DFT results

When hexagonal Sn5Ti6 is calculated with r²SCAN, the ΔHf is -0.4 eV atom⁻¹. When As4NiPd [P21/c] is calculated with r²SCAN, the ΔHf is -0.3 eV atom⁻¹. When MgPt6Ti5 [Immm] is calculated with r²SCAN, the ΔHf is -1.0 eV atom⁻¹. When Y3Pt2Si3 [Cmcm] is calculated with r²SCAN, the ΔHf is -1.2 eV atom⁻¹.